Calculated properties

crystal, space group, functional, remark, result
Ge3S2Se, Cmcm, r2SCAN+rVV10, doubtful: the gap is so narrow that the bands may be inverted, hole mass (harmonic mean over directions) 0.082 m_e
CdMg2Se5Zn2, R3m, r2SCAN, -, hole mass (harmonic mean over directions) 0.463 m_e
Ag2O2Sr, I4_1/amd, PBEsol, -, hole mass (harmonic mean over directions) 0.476 m_e; shear modulus (Hill average) 13.50 GPa; Young's modulus (Hill average) 38.24 GPa; elastic constant C11 94.06 GPa; elastic constant C12 37.88 GPa
GeHf3Mg2O10, Cm, PBEsol, doubtful, hole mass (harmonic mean over directions) 1.079 m_e